Simulation summary

tetragonal Zn$_3$Au$_2$Ni (110) surface (P4/mmm), 8.5 Å thick by DFT-HSE06 → work function 4.79 eV
tetragonal FeScGe (100) surface (I4/mmm), 7.8 Å thick by DFT-HSE06 (remark: doubtful) → work function 3.88 eV
monoclinic BiO$_2$ (110) surface (C2/c), 15.4 Å thick by DFT-r2SCAN → work function 5.38 eV
tetragonal La$_5$SiTe$_4$ (100) surface (I4/m), 10.0 Å thick by DFT-HSE06 → work function 2.71 eV
CoNiGe, (10-10) film, about 11 Å thick (on the ordered crystal's own axes), with Ru for the outermost Co by DFT-HSE06 (remark: doubtful) → work function 4.64 eV
orthorhombic PdTa$_2$ (001) surface (Fmmm), 12.8 Å thick by DFT-HSE06 → work function 4.73 eV
Ti2Mo2Ru (I4/mmm), (110) surface, 8.7 Å film by DFT-HSE06 → work function 4.51 eV
hexagonal Co$_3$Mn (11$\bar{2}$0) surface (P$\bar{6}$m2), 3.7 Å thick by DFT-HSE06 (remark: doubtful: the cells may differ in a second way, such as a distortion that only some of them made, so their differences needn't come from the stated change) → work function 3.81 eV
monoclinic AgCaSr (110) surface (C2/m), 8.1 Å thick by DFT-r2SCAN → work function 2.51 eV
cubic AlWTi$_2$ (110) surface (Fm$\bar{3}$m), 8.9 Å thick by DFT-r2SCAN → work function 4.52 eV
tetragonal GaZn$_4$Zr$_5$ (110) surface (P4/mmm), 8.7 Å thick by DFT-HSE06 → work function 3.89 eV
TiTaSi$_2$, slab cut parallel to the (11$\bar{2}$0) plane, approx. thickness: 7 Å, orientation: {110} (parent cubic basis), substitution: Ge for outermost Si by r2SCAN+rVV10 (remark: doubtful) → work function 4.75 eV
SnAg$_4$Au, slab cut parallel to the (010) plane, approximately 9 Å thick, indexed in the ordered unit cell, with Sb on the outermost Sn sites by PBEsol+D3 → work function 4.50 eV
CsCl-type AlOs (110) surface, 12.7 Å thick by EV93 → work function 4.42 eV
rhombohedral As$_3$Se$_4$ (R$\bar{3}$m), two-dimensional structure, N = 2 layers by rVV10 → work function 4.64 eV
HgAs2 (P-3m1), (11-20) surface, 11.1 Å film by optB88-vdW (remark: doubtful) → work function 4.30 eV